r2SCAN run on monoclinic LaYMn2Si4 (space group Pm) finished: largest spin moment within a sphere = 3.03 μB
r2SCAN+rVV10 run on triclinic Sr2InS4 (space group P-1) finished: elastic constant (C44) = 21.8 GPa, elastic constant (C55) = 23.9 GPa, elastic constant (C66) = 23.6 GPa, elastic constant (C14) = -1.6 GPa, elastic constant (C15) = 0.5 GPa, elastic constant (C16) = 1.4 GPa